{"compound": "bare monoclinic HfO2(001)", "system": "surface O atom (bonded to 2 Hf, and to Si of the adsorbate; level with the adsorbate-free surface's top heavy atom) beside intact adsorbed SiH4, coverage 0.95 per nm²", "method": "r²SCAN+rVV10", "remark": "the surface is metastable, as it has a lower form; at best metastable, as a reacted form is lower; a bond of the surface opens", "shortest O–Hf bond [angstrom]": 2.12, "largest bonded O–Hf distance [angstrom]": 2.21, "interatomic distance of the O-Si bond (substrate to adsorbate) [angstrom]": 1.68}